First-principles data

MgPb2SnTe4 (space group P2/m), substitutional aluminum impurity at the lead site (site 1 of 2), 1 in 8 by r2SCAN+rVV10 (remark: doubtful) -> net spin magnetization integrated over the cell 0.333 Bohr magnetons, largest atomic spin magnetic moment 0.090 Bohr magnetons
chalcopyrite-type zinc tin antimonide, substitutional aluminum impurity at the tin site, 1 in 8 by r2SCAN -> substitution energy E_sub -0.16 eV